{"formula": "clean Cu(111) surface", "case": "S atom (bonded to 2 C, and to 2 Cu of the surface) of intact adsorbed Et2S, adsorbed at an areal density of 1.14/nm²", "xc": "RPBE ΔSCF on r2SCAN+rVV10 geometries", "remark": "not checked against measurements", "core-level S 2p3/2 binding-energy shift (relative to S bonded to 2 C in gaseous Et2S, after adding the adsorbate-free surface's work function) [eV]": -0.13}